intermetallic YRu (space group Pm-3m) by r2SCAN meta-GGA => shear modulus 50.3 GPa, Young's modulus 132 GPa, Poisson ratio 0.31, density 8.09 g/cm³, hydrostatic bulk modulus 119 GPa, universal anisotropy index 0.53